Calculated properties

Calculations on In$_4$NP$_3$ (Amm2) with DFT-PBEsol yield a lowest Γ-point phonon frequency excluding acoustic modes (imaginary reported as negative) of 46.70 cm⁻¹.